Calculated properties

Within HSE06 ΔSCF on r2SCAN+rVV10 geometries, an I atom (bonded to Ti; accepting an H bond from N; one of 4 alike) of intact adsorbed TiI4 on β-Si3N4(0001) with 6.0 NH2 and 6.0 NH per nm² (coverage 0.67 per nm²) (remark: not checked against measurements; a bond of the surface opens) is found to have a core-level I 3d5/2 binding-energy shift (relative to I bonded to Ti in gaseous titanium tetraiodide) of -3.62 eV.